First-principles data

Compound; System; Theory; Remark; Lower limit of log10 of the uptake rate on Cu(111) over that on SiOCH (150 °C); Upper limit of log10 of the uptake rate on Cu(111) over that on SiOCH (150 °C)
pristine Cu(111) against a methylated amorphous SiO2 model of SiOCH bearing 2.8 Si-CH3 and 1.4 OH groups per nm²; "initial uptake of bis(ethylcyclopentadienyl)ruthenium after the inhibitor methanesulfonic acid (100 Pa; a layer with a one-molecule gap in each cell wherever it stays, which leaves SiOCH with none), p_precursor = 10 Pa"; transition-state theory on rev-vdW-DF2//r2SCAN+rVV10 (no better than guessing on published processes); "this method missed its lab check on sticking probabilities; first steps on ideal surfaces, not a film's selectivity; one patch of a glass that a learned potential made; the limits are for a further step that takes 1 s or no time; the slab may have a lower form; this approach missed its lab check on selectivity; uptake on Cu(111) is rough; uptake on SiOCH may be too high"; 1.9; 4.9